DFT results

| Formula | Space group | Method | Remark | Alloy formation enthalpy from the C2/m parent compounds Pt3Si and Pt3Ge [meV/atom] |
|---|---|---|---|---|
| Pt12Si3Ge | Cm | MS-PBEl | doubtful: it includes the strain energy of another functional's geometry | 2.807 |